First-principles data

compound & symmetry & case & method & remark & result \\
\hline
Sn$_{8}$As$_{6}$SeS & No. 71 & - & optB88-vdW & - & N(E) within ~0.4 eV of E$_{F}$ 0.443 states/eV per atom \\
Zr$_{5}$NiSb$_{3}$ & No. 193 & $\mathrm{Sc_{Zr}}$ (8-fold site), 1 in every 20 substituted & LDA & - & N(E) within ~0.4 eV of E$_{F}$ 0.696 states/eV per atom \\
Ti2VSn & P4/mmm & - & PET-OMat-S (machine-learned potential) & - & G$_{H}$ 49.29 GPa; modulus of elasticity (Hill average) 129.4 GPa; C11 152.5 GPa; C12 106.3 GPa; C13 84.11 GPa; C33 183.7 GPa \\
LuAl$_{3}$C$_{3}$ & No. 194 & neutral $\mathrm{Va_{Al}}$ (3-fold site), 56 atoms per supercell & optB88-vdW & doubtful: the moment doesn't fit the electron count, so bands are partly filled on this k-mesh & net magnetic moment of the simulation cell (spin only) 1.979 Bohr magnetons; largest single-site spin moment (m$_{max}$) 0.272 Bohr magnetons \\
Hf2TiNi4Ge4 & Immm & neutral Ge-on-Ni antisite, 33-atom cell & r2SCAN & - & mean outward NN displacement Δr around the defect 0.051 angstrom; displacement d$_{max}$ of the most displaced host atom 0.321 angstrom \\
MnFe$_{2}$Ni & No. 99 & - & PET-OMat-S (machine-learned potential) & - & min. optical phonon freq. at Γ (imag. as negative) 152.9 cm-1 \\
Hf$_{2}$Ta$_{2}$NbC$_{5}$ & No. 139 & (110) facet, t$_{film}$ = 9.0 Å & optB88-vdW & - & workfunction 3.75 eV \\
YPt2Cu & I4/mmm & (100) surface, 10.2 Å film & LDA & - & calculated bandgap 0.00 eV \\
orthorhombic dicadmium stannate & - & - & SevenNet-l3i5 (machine-learned potential) & - & heat of formation -1.32 eV per atom \\
PdGa3 & Cmcm & (100) surface, 5.1 Å film & HSE06 & doubtful & N(E) within ~0.2 eV of E$_{F}$ 0.333 states/eV per atom \\
Ge$_{2}$PtS$_{2}$Te$_{2}$ & - & neutral $\mathrm{Ge_{Pt}}$ in a sheet, 35 atoms per supercell & HISS & - & ionisation energy 6.46 eV \\
Au6Ag2Zn3 & C2/m & - & HSE03 & - & calculated bandgap 0.00 eV \\
SrAsH & No. 11 & (110) facet, t$_{film}$ = 15.8 Å & HSE06 & - & slab thickness d between the centres of the outermost atoms 15.14 angstrom; shortest nearest-neighbor distance 1.539 angstrom \\
cubic BaFeO3 & Pm-3m & Sn substituting for Fe, 1 in 8 & r2SCAN & - & cell parameter a 3.968 angstrom; doped-site bond distance d$_{avg}$, averaged over the 6 nearest neighbours 2.066 angstrom; relative change in volume per atom 2.281 % \\
HfTe$_{5}$ (hafnium pentatelluride) & No. 8 & - & SevenNet-l3i5 (machine-learned potential) & doubtful: it includes the strain energy of another functional's geometry & heat of formation -0.43 eV per atom \\
Mg$_{2}$VO$_{4}$ & No. 227 & $\mathrm{Fe_{V}}$, 1 in every 4 substituted & r2SCAN & - & spin polarisation near the Fermi level 65.04 %; net magnetic moment of the simulation cell (spin only) 7 Bohr magnetons; largest single-site spin moment (m$_{max}$) 3.898 Bohr magnetons \\